First-principles data

formula	symmetry	case	method	remark	calculated band gap [eV]	lab value
KAuS2	Pmmm	NSP calculation	DFT-r2SCAN	-	0.5	-
Sn6SiO8	F-43m	-	DFT-r2SCAN	-	1.8	-
TlCaBr3 (thallium calcium bromide)	R3c	-	DFT-HSE06	-	5.0	-
Nb3As	Pm-3n	NSP calculation	DFT-r2SCAN	-	0.0	Nb3As (Ti3P type, P42/n): band gap = 0 eV (a metal, no gap)
Cs2SnI3Br3	Fmm2	-	DFT-HSE06	-	1.2	Cs2SnI3Br3 (cubic, Fm-3m): band gap = 1.43 eV
InSnBr3	Cmcm	-	DFT-HSE06	-	2.2	-
zinc-blende ZnPo	-	-	HSEsol	-	0.5	-
MnCrVO6	P-1	-	r2SCAN+U	-	1.4	-
Cs2BaSrI6	P21/c	-	DFT-HSE06	-	5.1	-
Cs3PdH5	P4/mbm	-	DFT-HSE06	-	3.0	-
Cs2KInP2	Ibam	-	DFT-HSE06	-	1.7	-
V2O5 (divanadium pentoxide)	Fdd2	-	DFT-HSE06	-	4.3	V2O5 (Pmmn): band gap = 2.1 eV
ilmenite-type MgSnO3	R-3	-	DFT-HSE06	-	4.6	MgSnO3 (phase not stated): optical gap = 3.38 eV (film, direct allowed, spray-deposited from 1:1 Mg:Sn solution, annealed at 500 C, Tauc plot)
Si2O3Br2	P-4	-	DFT-r2SCAN	-	5.7	-
Li2BaSiSe4	Ama2	-	HSEsol	-	3.5	Li2BaSiSe4 (tetragonal, I-42m): band gap = 2.47 eV
BaLa2ZrO6	R-3	-	DFT-r2SCAN	-	4.2	-
ThZr2O6	C2/c	-	DFT-HSE06	-	5.3	-
TlInP2S6	P-31c	-	DFT-HSE06	-	1.7	-
Hf2TiN4	Fd-3m	-	DFT-r2SCAN	-	1.0	-
AgZnSi3P5	P1	-	DD-r2SCANH with spin-orbit coupling	-	1.7	-
PbPtCl6 (lead chloroplatinate)	F-43m	-	DFT-HSE06	-	2.9	-
Hf5Sn2Te3Se9	Cm	-	DFT-HSE06	-	1.0	-
LiBaSF	P4/nmm	-	DFT-HSE06	-	4.6	-
Ne2MoS2	P3m1	start: HSE06	GW (G₀W₀@HSE06)	-	2.5	-
LaAlTiO5	C2/m	-	DFT-HSE06	-	3.5	-
SmLuP2	R-3m	-	DFT-r2SCAN	4f levels left out	0.0	-
Cr6IrSi	Pm-3	-	DFT-PBE	-	0.0	-
RbClO4	I41/amd	-	DD-r2SCANH with spin-orbit coupling	-	10.8	-
Nb3TeBr4Cl3	P3m1	-	DFT-HSE06	-	1.6	-
NaFeAs	P4/nmm	-	r2SCAN+rVV10	-	0.4	-
PbZr3O8	P1	-	DFT-HSE06	-	3.4	-
Li7Pt2	P-3m1	-	DFT-r2SCAN	-	0.0	-